DFT results

orthorhombic BaCaZn2Sn2 intermetallic (Imm2), at 1 GPa | DFT (r2SCAN) | density of electronic states g(E) within roughly 0.4 eV on either side of the Fermi level 0.246 states/eV per atom
orthorhombic Pd5Bi intermetallic (Cmme), [100] axis strained uniaxially by +0.75% | DFT (r2SCAN) | density of electronic states g(E) within roughly 0.4 eV on either side of the Fermi level 0.694 states/eV per atom | E(ε) − E(0) 0.317 meV per atom | tension-positive uniaxial stress 0.785 GPa
rhombohedral MnRu2Ga intermetallic (R-3m), -1.5% (10-10) biaxial strain | DFT (PBEsol) | density of electronic states g(E) within roughly 0.4 eV on either side of the Fermi level 0.442 states/eV per atom | maximum site-projected spin moment 2.469 μ_B | E(ε) − E(0) 9.240 meV per atom | average in-plane stress (σ_xx + σ_yy)/2 (tensile > 0) -7.833 GPa
monoclinic Ti5Co2 intermetallic (C2/c), at 5 GPa | DFT (PBEsol) (remark: doubtful: the average over energy may be far from the value at the Fermi level itself, and can even change the other way) | density of electronic states g(E) within roughly 0.4 eV on either side of the Fermi level 1.085 states/eV per atom
orthorhombic Ga2CuIr2CrTi2 (Fmm2) | DFT (r2SCAN) | density of electronic states g(E) within roughly 0.4 eV on either side of the Fermi level 0.557 states/eV per atom | spin polarization P close to the Fermi level -50.58 % | maximum site-projected spin moment 2.393 μ_B | relative energy vs. the P-4m2 ordering with 100% heteroatomic pairs 92.68 meV per atom
trigonal HfMn3Li8 intermetallic (P3m1), at the lattice parameters of HfMn3Zn8 | DFT (PBEsol) | density of electronic states g(E) within roughly 0.4 eV on either side of the Fermi level 0.954 states/eV per atom | spin polarization P close to the Fermi level -53.32 % | maximum site-projected spin moment 3.645 μ_B
trigonal ordered PtSe1.6Te0.4 (P3m1) | r2SCAN+rVV10 | density of electronic states g(E) within roughly 0.4 eV on either side of the Fermi level 0.283 states/eV per atom
ZrFeOs2B2 (Cmmm), spins parallel | hybrid DFT (HSE06) | density of electronic states g(E) within roughly 0.4 eV on either side of the Fermi level 0.264 states/eV per atom | spin polarization P close to the Fermi level 17.29 % | maximum site-projected spin moment 2.391 μ_B
cubic FeIr7 intermetallic (Fm-3m) | r2SCAN-L | density of electronic states g(E) within roughly 0.4 eV on either side of the Fermi level 0.932 states/eV per atom | maximum site-projected spin moment 2.947 μ_B
orthorhombic BiSc8SbTe6 (Fmm2), [010] axis strained uniaxially by +2% | HISS | density of electronic states g(E) within roughly 0.4 eV on either side of the Fermi level 0.426 states/eV per atom
trigonal NbBaP2O8 (P-3m1), +2.25% shear, axes [0001] and [1-100] | TM (remark: doubtful: a missing or small moment may come from starting with too little spin, or none) | density of electronic states g(E) within roughly 0.4 eV on either side of the Fermi level 0.380 states/eV per atom
rhombohedral W6Ru7 intermetallic (R-3m) | HSEsol | density of electronic states g(E) within roughly 0.4 eV on either side of the Fermi level 0.774 states/eV per atom
orthorhombic zirconium titanium iron arsenide Zr2Ti2Fe2As3 (Imm2) | r2SCAN+rVV10 | density of electronic states g(E) within roughly 0.4 eV on either side of the Fermi level 0.602 states/eV per atom | spin polarization P close to the Fermi level -29.59 % | maximum site-projected spin moment 2.380 μ_B
AuSnSb (P213), +1% biaxial strain in the (001) plane | hybrid DFT (HSE06) | density of electronic states g(E) within roughly 0.4 eV on either side of the Fermi level 0.301 states/eV per atom
Ag2NiGeSe4 (I-4), spins ferromagnetic | BLYP | density of electronic states g(E) within roughly 0.4 eV on either side of the Fermi level 0.620 states/eV per atom | spin polarization P close to the Fermi level -10.80 % | maximum site-projected spin moment 0.432 μ_B
orthorhombic uranium technetium carbide UTcC2 (Pnma), +3% shear, axes [001] and [100] | optB86b-vdW | density of electronic states g(E) within roughly 0.4 eV on either side of the Fermi level 1.243 states/eV per atom